We ran DFT (r2SCAN) on rhombohedral Cr₃Hf₄C₂N₅ [R3m] and found that its lattice constant a is 3.152 angstrom and its cell parameter along the c axis is 52.46 angstrom.

We ran PBEsol+DMFT on the (0 1 0) orthorhombic RhMgSi₂ surface [Cmcm] (thickness t = 4.5 Å) and found that its maximum PM-phase persistent d-shell moment is 0.028 μB, its instantaneous d-shell moment (maximum over sites) is 1.117 μB and its mass enhancement m*/m is 1.027.